* Si(100)-(2×1):Cl with one Cl per dimer atom, etch step Cl(g) → Cl (on the site's own Si), with the surface's Ge-Si parted (the first reaction of Cl• near the Si-Si back bond of (*Ge)(*Si)SiCl2; once the site has reacted with 1 Cl2; Ge in place of one of the site's Si neighbours), periodic slab with a lateral area of 1.18 nm²: r2SCAN+rVV10 (remark: not checked against measurements; includes the strain of a crowded layer; without the halogen atom's spin-orbit coupling) adsorption energy before reaction (negative if bound) -0.43 eV, reaction energy (from the separated reactants to the product) -2.64 eV
* (2×1)-reconstructed Si0.5Ge0.5(100) surface with each dimer atom terminated by one hydrogen atom, etch step (*GeH)(*Si)2SiH + HCl(g) → (*Si)2SiHCl + *GeH2 (HCl breaking the Si-Ge dimer bond), target Si bound before the step to H at 1.49 Å, Ge at 2.46 Å and two Si neighbours at 2.35 and 2.36 Å, 2.46 Å bond severed, in-plane cell area 1.22 nm²: HSE06-D3(BJ)//r2SCAN+rVV10 (remark: not checked against measurements; one random arrangement of the alloy) adsorption energy before reaction (negative if bound) -0.19 eV, reaction energy (from the separated reactants to the product) -0.88 eV
* unpassivated Ir(111) surface, reaction SiMe3(NMe2) → SiMe3* + NMe2* (dissociative adsorption), 1.02 nm² slab cell: rev-vdW-DF2//r2SCAN+rVV10 (remark: not checked against measurements; a structure isn't fully relaxed) adsorption energy before reaction (negative if bound) -1.08 eV, reaction energy (from the separated reactants to the product) -0.96 eV
* clean (10-10) surface of InN, reaction AlCl3(g) → AlCl2* + Cl* (dissociative adsorption; AlCl2 goes to the N atom and Cl to the In atom) at two top atoms that face each other across a trough (bare In and bare N), 1.61 nm² slab cell: HSE06-D3(BJ)//r2SCAN+rVV10 (remark: not checked against measurements) adsorption energy before reaction (negative if bound) -4.07 eV, reaction energy (from the separated reactants to the product) -4.15 eV
* unpassivated Au(111) surface, reaction NH3 → NH2* + H* (dissociative adsorption), 1.16 nm² slab cell: rev-vdW-DF2//r2SCAN+rVV10 (remark: not checked against measurements) adsorption energy before reaction (negative if bound) -0.57 eV, reaction energy (from the separated reactants to the product) 1.36 eV, reaction energy (from the separated reactants to the product, at the best site found) 0.95 eV
* glassy AlOF, ligand transfer F* + NbCl5 → Cl* + NbFCl4, which hands Cl to a top Al atom (originally bonded to 4 F and 2 O), lateral cell area of 1.39 nm²: HSE06-D3(BJ)//r2SCAN+rVV10 (remark: not checked against measurements; one site of one small amorphous model; the starting site has a lower form) adsorption energy before reaction (negative if bound) -1.65 eV, reaction energy (from the separated reactants to the separated products) 0.05 eV, reaction energy (from the separated reactants to the adsorbed products, before desorption) -0.29 eV, desorption energy of the gaseous product 0.34 eV
* clean (110) surface of GaAs, reaction PH2C(CH3)3(g) → PHC(CH3)3* + H* (dissociative adsorption; PHC(CH3)3 goes to the Ga atom and H to the As atom) at two bonded surface atoms (bare Ga and bare As), 1.35 nm² slab cell: RPBE//r2SCAN+rVV10 (remark: not checked against measurements) adsorption energy before reaction (negative if bound) -0.23 eV, reaction energy (from the separated reactants to the product) 0.31 eV
* hydroxylated monoclinic HfO2(-111), with 2.3 terminal OH, 2.3 bridging OH and 2.3 H2O per nm², reaction O-H* + Ti(OiPr)4 → O-Ti(OiPr)3* + iPrOH (first ligand exchange), 1.31 nm² cell: r2SCAN+rVV10 (remark: not checked against measurements) adsorption energy before reaction (negative if bound) -2.37 eV, reaction energy (from the separated reactants to the separated products) -1.90 eV, reaction energy (from the separated reactants to the separated products, at the best site found) -2.28 eV, reaction energy (from the separated reactants to the adsorbed products, before desorption) -1.89 eV
* otherwise H-covered 4H-SiC(11-20), reaction SiCl2(g) + CH3* → CH2(SiHCl2)* (insertion in a surface bond) at a surface Si atom, a neighbouring C bears H, 1.07 nm² cell: RPBE//r2SCAN+rVV10 (remark: not checked against measurements) adsorption energy before reaction (negative if bound) 0.06 eV, reaction energy (from the separated reactants to the product) -1.02 eV
* α-cristobalite SiO2(101) with 4.9 single silanols per nm², reaction O-Ni(C5H5)* + H2O → O-Ni(OH)* + CpH (co-reactant's ligand exchange; following O-H* + NiCp2 → O-Ni(C5H5)* + CpH; the grafted Ni is bonded to one O of the surface), 1.63 nm² cell: RPBE//r2SCAN+rVV10 (remark: not checked against measurements) adsorption energy before reaction (negative if bound) -0.21 eV, reaction energy (from the separated reactants to the separated products) 0.73 eV, reaction energy (from the separated reactants to the adsorbed products, before desorption) 0.84 eV, desorption energy of the gaseous product -0.11 eV
* Ge(111) surface with Cl termination, reaction P(SiH3)3(g) + Cl* → P(SiH3)2* + SiH3Cl(g) (exchange with a surface group; the two bonds swap partners) at a surface Ge atom, 1.25 nm² slab cell: HSE06-D3(BJ)//r2SCAN+rVV10 with a ωB97M-V cluster correction (remark: not checked against measurements) adsorption energy before reaction (negative if bound) -0.40 eV, reaction energy (from the separated reactants to the separated products) -0.12 eV, reaction energy (from the separated reactants to the adsorbed products, before desorption) -0.37 eV, desorption energy of the gaseous product 0.25 eV
* hydroxylated anatase TiO2(001), with 4.7 terminal OH per nm², reaction O-H* + AlMe2(OiPr) → O-AlMe(OiPr)* + CH4 (first ligand exchange), 1.28 nm² cell: r2SCAN+rVV10 (remark: not checked against measurements) adsorption energy before reaction (negative if bound) -2.35 eV, reaction energy (from the separated reactants to the separated products) -3.06 eV, reaction energy (from the separated reactants to the separated products, at the best site found) -3.57 eV, reaction energy (from the separated reactants to the adsorbed products, before desorption) -3.24 eV, desorption energy of the gaseous product 0.17 eV
* (110)-oriented tungsten with a clean surface, etch step CH3F(g) → CH3 (on 3 W) + F (on 1 W) (CH3F breaking its C-F bond), lateral cell area of 1.13 nm²: r2SCAN+rVV10 (remark: not checked against measurements) adsorption energy before reaction (negative if bound) -0.47 eV, reaction energy (from the separated reactants to the product) -2.90 eV
* clean TiC(100), etch step CF4(g) → CF3 (near the surface, with no covalent bond to it) + F (on 1 Ti) (CF4 breaking its C-F bond), lateral cell area of 1.21 nm²: r2SCAN+rVV10 (remark: not checked against measurements) adsorption energy before reaction (negative if bound) -0.28 eV, reaction energy (from the separated reactants to the product) 1.01 eV, energy of the same dissociation (from the separated reactants to its lowest product found, which may be bonded otherwise than in the equation) 0.37 eV
* pristine monoclinic ZrO2(001), etch step NF3(g) → F (on 2 Zr) + NF2 (near the surface, with no covalent bond to it) (NF3 breaking its N-F bond), lateral cell area of 1.07 nm²: r2SCAN+rVV10 (remark: not checked against measurements; the surface is metastable, as it has a lower form) adsorption energy before reaction (negative if bound) -0.48 eV, reaction energy (from the separated reactants to the product) -1.15 eV
* β-Si3N4(0001) functionalized with 6.0 NH2 and 6.0 NH per square nanometer, reaction N-H* + Cu(hfac)(vtms) → N-Cu(vtms)* + Hhfac (first ligand exchange; vtms = vinyltrimethylsilane), periodic cell with a 1.50 nm² cross section: rev-vdW-DF2//r2SCAN+rVV10 (remark: not checked against measurements) adsorption energy before reaction (negative if bound) -1.10 eV, reaction energy (from the separated reactants to the separated products) 1.23 eV, reaction energy (from the separated reactants to the separated products, at the best site found) 1.03 eV, reaction energy (from the separated reactants to the adsorbed products, before desorption) 0.70 eV, desorption energy of the gaseous product 0.53 eV
* bare Al(111), reaction GeH4 → GeH3* + H* (dissociative adsorption), 1.10 nm² cell: r2SCAN+rVV10 (remark: not checked against measurements) adsorption energy before reaction (negative if bound) -0.20 eV, reaction energy (from the separated reactants to the product) -0.10 eV
* chlorinated α-Al2O3(0001), with 5.1 terminal Cl and 5.1 bridging OH per nm², reaction O-H* + SiH(NMe2)3 → O-SiH(NMe2)2* + HNMe2 (first ligand exchange), 1.37 nm² cell: r2SCAN+rVV10 (remark: not checked against measurements) adsorption energy before reaction (negative if bound) -0.47 eV, reaction energy (from the separated reactants to the separated products) 0.99 eV, reaction energy (from the separated reactants to the separated products, at the best site found) -0.09 eV, reaction energy (from the separated reactants to the adsorbed products, before desorption) 0.54 eV, desorption energy of the gaseous product 0.45 eV
* clean AlN(000-1)-(2×2) surface with Al adatoms, reaction GaCl3(g) → GaCl2* + Cl* (dissociative adsorption; GaCl2 goes to the N rest atom and Cl to the Al adatom) at an adatom and the nearest rest atom (bare Al and bare N), 1.00 nm² slab cell: HSE06-D3(BJ)//r2SCAN+rVV10 (remark: not checked against measurements) adsorption energy before reaction (negative if bound) -5.67 eV
* hydroxylated β-Ga2O3(010), with 5.8 terminal OH and 5.8 bridging OH per nm², reaction O-H* + Ga(iPr)3 → O-Ga(iPr)2* + C3H8 (first ligand exchange), 1.37 nm² cell: HSE06-D3(BJ)//r2SCAN+rVV10 (remark: not checked against measurements) adsorption energy before reaction (negative if bound) -1.38 eV, reaction energy (from the separated reactants to the separated products) -2.02 eV, reaction energy (from the separated reactants to the separated products, at the best site found) -2.33 eV, reaction energy (from the separated reactants to the adsorbed products, before desorption) -2.32 eV, desorption energy of the gaseous product 0.29 eV
* mono-H-terminated diamond(100)-(2×1) with one H per dimer atom, etch step (*C)2(*CH)CH + HF(g) → (*C)(*CH)CHF + *CH (HF breaking the C-C back bond), periodic slab with a lateral area of 1.01 nm²: r2SCAN+rVV10 (remark: not checked against measurements) adsorption energy before reaction (negative if bound) -0.14 eV, reaction energy (from the separated reactants to the product) 3.33 eV
* CaF2(111), ligand transfer F* + Hhfac → hfac* + HF, which hands hfac to a top Ca atom (originally bonded to 7 F), 1.52 nm² cell: r2SCAN+rVV10 (remark: not checked against measurements) adsorption energy before reaction (negative if bound) -0.98 eV, reaction energy (from the separated reactants to the separated products) 0.07 eV
* clean GaN(0001)-2×2 with Ga adatoms, reaction AsH3(g) → AsH2* + H* (dissociative adsorption; AsH2 goes to the Ga rest atom and H to the Ga adatom) at an adatom and the nearest rest atom (bare Ga and bare Ga), 1.05 nm² cell: r2SCAN+rVV10 (remark: not checked against measurements) adsorption energy before reaction (negative if bound) -1.09 eV, reaction energy (from the separated reactants to the product) -1.82 eV
* bare InAs(110), reaction H2O → OH* + H* (dissociative adsorption), 1.57 nm² cell: HSE06-D3(BJ)//r2SCAN+rVV10 (remark: not checked against measurements) adsorption energy before reaction (negative if bound) -0.82 eV, reaction energy (from the separated reactants to the product) 0.30 eV, reaction energy (from the separated reactants to the product, at the best site found) -0.05 eV
* TiN(111) surface with every next-layer N site taken by O and H bound to one O in three, reaction O-H* + WF6 → O-WF5* + HF (first ligand exchange), 0.93 nm² slab cell: r2SCAN+rVV10 (remark: not checked against measurements) adsorption energy before reaction (negative if bound) -0.97 eV, reaction energy (from the separated reactants to the separated products) -0.19 eV, reaction energy (from the separated reactants to the adsorbed products, before desorption) -0.67 eV, desorption energy of the gaseous product 0.48 eV
* bare wurtzite ZnO(10-10), reaction ZrCp(NMe2)3 → Zr(C5H5)(NMe2)2* + NMe2* (dissociative adsorption), 1.34 nm² cell: HSE06-D3(BJ)//r2SCAN+rVV10 (remark: not checked against measurements) adsorption energy before reaction (negative if bound) -3.16 eV, reaction energy (from the separated reactants to the product) -3.31 eV, reaction energy (from the separated reactants to the product, at the best site found) -4.09 eV
* amorphous Ta2O5 with 4.7 OH groups per square nanometer, reaction O-Zr(NEtMe)3* + H2O → O-Zr(NEtMe)2(OH)* + HNEtMe (co-reactant's ligand exchange; following O-H* + Zr(NEtMe)4 → O-Zr(NEtMe)3* + HNEtMe; the grafted Zr is bonded to one O and one OH of the surface), 1.27 nm² slab cell: r2SCAN+rVV10 (remark: not checked against measurements; one patch of a glass that a learned potential made) adsorption energy before reaction (negative if bound) -0.84 eV, reaction energy (from the separated reactants to the separated products, at the best site found) -0.76 eV
* bare monoclinic WO3(001), reaction N2H4 → NHNH2* + H* (dissociative adsorption), 1.08 nm² cell: r2SCAN+rVV10 (remark: not checked against measurements) adsorption energy before reaction (negative if bound) -1.70 eV
* hydrogen-passivated germanium (001) surface with 2×1 periodicity, reaction SiH3CH3(g) + H* → SiH2CH3* + H2(g) (exchange with a surface group; the two bonds swap partners) at a surface Sn atom next to Ge, 2.56 nm² slab cell: RPBE//r2SCAN+rVV10 (remark: not checked against measurements) adsorption energy before reaction (negative if bound) 0.18 eV, reaction energy (from the separated reactants to the separated products) -0.12 eV, reaction energy (from the separated reactants to the adsorbed products, before desorption) -0.14 eV, desorption energy of the gaseous product 0.02 eV
* fluorinated bixbyite In2O3(111) at a bridging F coverage of 3.4 nm⁻², etch step *InF + HF(g) → *InF-F + H (on 1 O) (HF splitting its H-F bond), at a site with one In that starts bonded to O at 2.15, O at 2.16, O at 2.20, O at 2.25, O at 2.27 and F at 2.28 Å, 1.78 nm² cell: r2SCAN+rVV10 (remark: not checked against measurements) adsorption energy before reaction (negative if bound) -1.14 eV, reaction energy (from the separated reactants to the product) -1.19 eV
* bare (110) surface of rutile GeO2, etch step *GeF3 + HF(g) → *GeF3-F + H (on 1 O) (HF splitting its H-F bond; once the site has reacted with 3 HF), periodic slab with a lateral area of 1.07 nm²: RPBE//r2SCAN+rVV10 (remark: not checked against measurements; sensitive to the slab's thickness) adsorption energy before reaction (negative if bound) -0.04 eV, reaction energy (from the separated reactants to the product) -0.44 eV
* LaF3(0001), ligand transfer F* + Ga(NMe2)3 → NMe2* + GaF(NMe2)2, which hands NMe2 to a top La atom (originally bonded to 9 F), lateral cell area of 1.33 nm²: HSE06-D3(BJ)//r2SCAN+rVV10 (remark: not checked against measurements) adsorption energy before reaction (negative if bound) -1.90 eV, reaction energy (from the separated reactants to the separated products) 1.08 eV, reaction energy (from the separated reactants to the adsorbed products, before desorption) -0.45 eV, desorption energy of the gaseous product 1.53 eV